First-principles data

Crystal & Symmetry & Functional & Theoretical bandgap energy [eV] \\
\hline
Mg$_{4}$Nb$_{2}$Se$_{9}$ & P6$_{3}$/m & HSE06 & 1.82 \\